DFT results

formula, space group, system, functional, remark, result
trigonal ZrTiTaN3, No. 164, "P-3m1 ordered phase, 33% dissimilar pairs", PET-MAD-S 1.6 (machine-learned potential), -, arithmetic mean of the Voigt and Reuss shear moduli 119.5 GPa; aggregate Young's modulus Y (VRH) 307.1 GPa; Γ-point frequency of the computational cell's topmost phonon branch 540.6 1/cm; relative energy vs. P3m1 ordering 1.139 meV atom⁻¹
cubic Rb4Br3Cl, No. 229, -, r2SCAN+D4, -, conduction-band effective mass 0.34 m0
Fe3NiB2, Fmm2, -1% biaxial strain in the (001) plane, DFT (PBEsol), -, DOS near E_F (about ±0.2 eV) 0.796 states/eV per atom; spin polarization around the Fermi energy -10.62 %; highest spin magnetic moment among all atomic sites 1.766 μ_B
cubic La2CdTiO6, No. 225, -, DFT (PBEsol), doubtful, direction-averaged hole mass m_h (harmonic mean) 0.663 m0
rhombohedral Al2PAs, No. 160, -, vdW-DF-cx, -, formation enthalpy -0.55 eV per atom
trigonal Ti3GeO8, No. 156, +2% biaxial strain parallel to (11-20), GFN1-xTB (tight binding), -, direction-averaged hole mass m_h (harmonic mean) 2.344 m0; E_strain 4.966 meV atom⁻¹; mean in-plane stress σ_∥ (positive = tensile) 1.958 GPa
hexagonal Au2AlBC2, No. 187, -, MS2, -, DOS near E_F (about ±0.2 eV) 0.178 states/eV per atom
monoclinic Cd3HgZnTe5, No. 8, -, DFT (PBEsol), -, formation enthalpy -0.33 eV per atom